DFT results

RPBE run on CO adsorbed on bare WC(0001), ending in W, coverage 1.14 per nm², intact (remark: the same calculation in r2SCAN+rVV10 missed its lab check) finished: adsorption energy (negative if bound) = -1.20 eV
HSE06 on r²SCAN+rVV10 geometries run on a free-standing (100) film of 6 cation layers cut from antipolar orthorhombic (Pbca) HfO2, indexed on a 10.0 × 5.2 × 5.0 Å cell, with 1 H2O taken up on each face per 26 Å² cell (remark: not checked against measurements; the bare film is only metastable; sensitive to the arrangement of H) finished: change in ionisation energy from the bare film (from the bulk band edge, mean of both faces) = -0.86 eV
ωB97M-V/SMD//B3LYP-D4 run on H2O, assisted by H3PO4, cleaving the Si-Si bond of SiH2-Si in water on an edge of a ten-atom silicon cluster capped with H modelling a (100) surface, reactants plus 3 explicit H2O, etchant conc. 1 M, direct non-adduct route (remark: this method missed its lab check) finished: electronic energy of the reactant complex relative to the separated reactants = -26.8 kJ/mol, electronic energy of the first transition state relative to the separated reactants (Si-O forms, Si-Si breaks and 2 H transfers) = 73.9 kJ/mol, electronic energy of the intermediate relative to the separated reactants (with the bond broken and a new group on the center) = 64.1 kJ/mol, electronic energy of the second transition state relative to the separated reactants (2 H transfers) = 80.2 kJ/mol, electronic energy of the product complex relative to the separated reactants = -69.7 kJ/mol
ωB97M-V/C-PCM//B3LYP-D4 run on Ge–N bond scission in GeF3-NH2 (oxidized Ge nitride surface cluster) by aqueous H2O2 with retention of the O–O bond, 3 additional explicit water molecules, 1 M etchant, associative pathway, not the lowest path found (remark: this method missed its lab check; rough, as a constrained structure stands in for a saddle; a structure keeps a stray imaginary mode) finished: Gibbs energy barrier at 25 °C (largest rise from the reactants or any minimum reached first) = 87.1 kJ/mol
r²SCAN+rVV10 run on pristine Co(0001) slab, band of the symmetric Co-F stretch of F bonded to three Co (one mode per cell) at the reacting site after the step MoF6 → MoF5* + F*, supercell cross-section 0.8 nm² (remark: not checked against measurements; the product may have lower forms) finished: infrared intensity (per cell, field normal to the surface) = 2.7 km/mol
r²SCAN+rVV10 run on a shorted capacitor of polar (Pca21) Hf0.5Zr0.5O2 (001) between N-ended TiN(111) electrodes, 8 cation planes thick, ordered alloy, rock-salt TiN strained to fit the film, abrupt single-domain model, polarization counted from cubic fluorite, with 1/2 H added for each outermost cation at its top interface, polarized away from the top interface, at the interface that the polarization points toward (remark: not checked against measurements; an electrode reconstructed; the film reconstructed here) finished: areal density of contacts from the film's O to the electrode's Ti = 1.3 per nm², shortest length of contacts from the film's O to the electrode's Ti = 2.04 Å, mean length of contacts from the film's O to the electrode's Ti = 2.04 Å, areal density of contacts from the film's Hf to the electrode's N = 6.3 per nm², shortest length of contacts from the film's Hf to the electrode's N = 2.23 Å, mean length of contacts from the film's Hf to the electrode's N = 2.52 Å
r²SCAN+rVV10 with HSE06 band edges run on ordered AlSb0.75As0.25 [P-43m], interstitial titanium atom (Ti_i), ordered compound, μ_i set to the pure elements (remark: a lower state may be missing; not checked against measurements) finished: formation energy with Fermi level in mid gap = 0.52 eV, most stable charge with Fermi level in mid gap = 1 e
HSE run on Si4O5N2 on (001) silicon, Si dangling bond (backed by three Si, a model of the Pb1 centre) with As in place of the Si near the interface, z = 1.1 Å into Si, with z = 0 at interface 2 (remark: one site in one model; shallow levels aren't counted) finished: stable charge across the gap of Si = 0.00 e
r²SCAN+rVV10 run on α-cristobalite SiO2(101) with 4.9 single silanols per nm², surface O atom (bonded to Si, and to V of the adsorbate; 0.1 Å above the adsorbate-free surface's top heavy atom) beside the adsorbed product of the step O-VOCl2* + NH3 → O-VOCl(NH2)* + HCl (earlier: VOCl3 binds at O-H and loses Cl as HCl), coverage 0.61 per nm² (remark: the product may have lower forms) finished: bond length O-Si = 1.63 Å, bond length O-V (to the adsorbate) = 1.75 Å
rev-vdW-DF2 run on elementary step Hf(NH2)Br4* → HfBr4* + NH2* on HfN(100) with mixed Hf/N termination (remark: this method missed its lab check) finished: activation barrier from the adsorbed reactant = 1.05 eV
RPBE run on Si-decorated bcc W Σ3(110) twist GB, Γ = 1/0.85 atoms/nm² (remark: the same calculation in r2SCAN missed its lab check) finished: segregation energy from a substitutional site in bulk W (negative if bound) (most stable site) = -0.31 eV
harmonic transition-state theory on r²SCAN+rVV10//rev-vdW-DF2 run on surface reaction HI_ad → H_ad + I_ad on Mo(110) in the presence of 8.9 preadsorbed Cl per nm², cell cross-section 1.12 nm^2 (remark: the same calculation in rev-vdW-DF2 missed its lab check on clean surfaces' barriers; the layer rearranges into a higher form than its reference, and a lower one may exist; the barrier may be too low, as DFT didn't follow the whole path) finished: log10 of the forward rate constant in s⁻¹ (200 °C) = 7.1, log10 of the forward rate constant in s⁻¹ (300 °C) = 7.9, log10 of the forward rate constant in s⁻¹ (400 °C) = 8.5, log10 of the backward rate constant in s⁻¹ (300 °C, per site at unit coverages) = 1.2, log10 of the reaction probability per collision from the gas (300 °C, if the layer doesn't block it) = -4.4
transition-state theory on RPBE with r²SCAN+rVV10's prefactor run on a single Y adatom on Ir(111) (remark: the same calculation in r2SCAN+rVV10 missed its lab check on barriers) finished: rate per path of hopping in the easiest direction (25 °C) = 2.5e+08 s⁻¹, rate per path of hopping in the easiest direction (100 °C) = 1.5e+09 s⁻¹, rate per path of hopping in the easiest direction (250 °C) = 1.2e+10 s⁻¹, rate per path of hopping in the easiest direction (400 °C) = 3.8e+10 s⁻¹
DD-PBE0 on HSE06 geometries run on GaN, defect pair of an interstitial hydrogen atom and calcium substituting for gallium (H_i–Ca_Ga), charge +1, spin 1/2, about C1 symmetry, nucleus: Ga with 4 N at 1.93 to 1.96 Å, 1.96 Å from the atom with the most spin finished: quadrupole coupling eQVzz/h of ⁶⁹Ga = 20.7 MHz, net spin on the atom (in its Voronoi cell) = -0.007 electrons
rev-vdW-DF2 run on reaction Cu(acac)2* → Cu(acac)* + acac* on Al-terminated θ-CuAl2(001) precovered with 1.6 acac per nm², 1.83 nm² cell, acac: acetylacetonate (remark: the saddle has no imaginary mode on a rigid slab; the surface itself rearranges; the layer rearranges into a higher form than its reference, and a lower one may exist; the saddle is mainly another motion than the bond's breaking) finished: Cu-O distance in the transition state (breaking bond) = 2.96 Å, net Bader charge on the adsorbate in the transition state = -3.84 e, zero-point correction to the forward barrier = -0.01 eV
rev-vdW-DF2 run on H-covered Si(001)-2×1, band of the rock of SiH2 bonded to two Si (one mode per cell) at the reacting site before the step H* + H* → H2(g) (with both atoms from the first of two neighbouring top atoms that aren't dimerised (SiH-H and SiH-H); each site atom also has an outer H), 2.4 nm² cell (remark: less sure, as it couples to atoms that were held) finished: harmonic wavenumber = 368 cm-1
r²SCAN run on interstitial F in amorphous Ga-Zn oxide (Ga:Zn = 1:2), charge -1, as a fluoride ion, with F bonded to Ga at 1.92 Å, Zn at 2.25 Å, Zn at 2.31 Å (remark: a learned potential made the glass) finished: highest harmonic wavenumber of the defect's atoms, with the host held = 398 cm-1, Bader charge of that F = -0.80 e
LAK on r²SCAN geometries run on amorphous indium gallium oxide with an atomic In:Ga ratio of 1:2, O atom (bonded to 1 In and 3 Ga; 3.80 Å from the defect) at an O vacancy holding two H (charge 0; as two H on metals; the missing O was bonded to 2 Ga; nearest metals Ga at 1.7 Å, Ga at 1.9 Å, Ga at 2.6 Å, In at 3.4 Å and In at 3.5 Å) (remark: such values missed their lab check; a learned potential made the glass; includes a lasting rearrangement of the glass) finished: quadrupole coupling C_Q of ¹⁷O = -1.76 MHz
r²SCAN run on amorphous gallium zinc oxide with an atomic Ga:Zn ratio of 1:5, Zn atom (bonded to 4 O; 3.91 Å from the defect) at an O vacancy holding two H (charge +2; as one H on metal and a hydroxyl; the missing O was bonded to 4 Zn; nearest metals Zn at 1.9 Å, Zn at 1.9 Å, Zn at 2.3 Å, Zn at 2.9 Å and Zn at 3.1 Å) (remark: not checked against measurements; a learned potential made the glass; without the cell's charged background, about 0.2 eV higher per unit of positive charge; with the core hole its sign may differ) finished: initial-state Zn 1s binding-energy shift (relative to its element's mean in the defect-free film) = 0.17 eV, initial-state Zn 1s binding-energy shift (relative to the same atom without the defect) = 0.50 eV
harmonic transition-state theory on rev-vdW-DF2 run on the reaction SiH2Cl2* → SiH2Cl* + Cl* on Si-terminated MnP-type RhSi(011) (axes b < a < c) precovered with 10.1 F per nm², 1.58 nm² cell (remark: this method missed its lab check on clean surfaces' barriers; the layer has a lower arrangement that the search missed; the surface itself rearranges; counts from the reactant's rearranged layer; the top may be too high, as its layer is in a higher form than the reactant's; may include a further rebuilding of the surface; any barrier to entering the layer is left out; only an estimate, as no saddle converged) finished: log10 of the reaction probability per collision from the gas (300 °C, if the layer doesn't block it) = -3.7
transition-state theory on PBEsol run on Hf monomer at a close-packed step on V(110) (remark: the same calculation in r2SCAN+rVV10 missed its lab check on barriers) finished: rate per path of descending the step by a hop (25 °C) = 9.8e-11 s⁻¹, rate per path of descending the step by a hop (100 °C) = 2.7e-06 s⁻¹, rate per path of descending the step by a hop (250 °C) = 0.31 s⁻¹, rate per path of descending the step by a hop (400 °C) = 190 s⁻¹
r²SCAN run on GaP (F-43m) with Mg replacing 3.12% of the Ga atoms (7.7×10²⁰ cm⁻³), periodic dopants in charge state q = 0, undoped lattice parameters from r2SCAN, w/o SOC (remark: not checked against measurements) finished: Fermi level below the valence band edge (undoped host with as many holes in rigid bands) = 0.216 eV, density of states at the Fermi level (undoped host with as many holes in rigid bands) = 5.5e+21 per eV per cm³
HSE run on MgO, defect pair of scandium substituting for magnesium and aluminum substituting for magnesium (Sc_Mg–Al_Mg), q = +1, S = 1/2, approximately C_2v symmetry finished: net spin on all the Al atoms = 0.01 electrons, net spin on all the Mg atoms = 0.10 electrons, net spin on all the O atoms = 0.20 electrons, net spin on all the Sc atoms = 0.68 electrons
RPBE run on Zn on the Al site at the Σ5 (310)[001] symmetric tilt grain boundary of L1_2 Al3Sc, solute concentration per unit boundary area: 0.95 nm⁻² (remark: not checked against measurements) finished: segregation energy from the same sort of site in bulk Al3Sc (negative if bound) (most stable site) = -0.20 eV